DFT results

According to HSE06, tetragonal Sc2PN [No. 123] (at 1.5 GPa) (remark: without LO-TO splitting) has a maximum zone-center phonon frequency (no LO-TO splitting) of 459 cm⁻¹.
At the PBEsol level, orthorhombic InB6P7 [No. 44] (remark: without LO-TO splitting) shows a maximum zone-center phonon frequency (no LO-TO splitting) of 785 cm⁻¹.